{"compound": "ordered AlSb0.75As0.25", "space_group": "#215", "system": "Ag at the Al position, ordered alloy, at the chemical-potential limit that minimizes the defect formation energy, μ_Ag = 0 eV and μ_Al = -0.48 eV referenced to the elements", "method": "r²SCAN+rVV10 with HSE06 band edges + a polaron self-interaction correction", "remark": "not checked against measurements", "formation energy (charge -1, Fermi level at VBM) [eV]": 2.25, "defect formation enthalpy with the Fermi energy at midgap [eV]": 1.53}
{"compound": "bare amorphous InGaZnO4", "system": "reaction ZnEt2 → ZnEt* + Et* (dissociative adsorption), 1.16 nm² cell", "method": "rev-vdW-DF2//r²SCAN+rVV10", "remark": "not checked against measurements; one patch of a glass that a learned potential made", "energy of adsorption of the unreacted species (exothermic taken as negative) [eV]": -1.35, "ΔE_rxn (separated reactants → product) [eV]": -1.73, "reaction energy from the separated reactants to the product, at the best site found [eV]": -2.19}
{"compound": "V solute at the CSL-matched Cu(111)‖Ru(0001) interface", "system": "solute substituted into the most open Cu site, one per 0.72 nm², 13:12 surface cells matched, rotation angle 16.1°, Ru strains -2.7% and -2.7%", "method": "r2SCAN", "remark": "not checked against measurements; an idealized interface, with no sites tried inside the Ru", "energy of the segregated solute minus that of the solute on a substitutional site in bulk Cu [eV]": -0.92}
{"compound": "surface species SiI3N(C(CH3)(NCH3))(CH3) on mixed-terminated (Co/Si) CoSi2(110)", "method": "rev-vdW-DF2", "remark": "this method missed its lab check; a lower, chelated state may have been missed; some starts fell apart, so it may be short-lived", "adsorption energy, with more negative values meaning stronger binding [eV]": -0.98, "formation energy w.r.t. CH4(g), NH3(g), SiH4(g), HI(g) and H2(g) [eV]": 0.84}